- Sn2Mn3Ge in P6/mmm: r2SCAN spectral extent of optical hyperbolicity 0.00 eV, ⟨ε2^inter⟩ (800–2500 nm) 24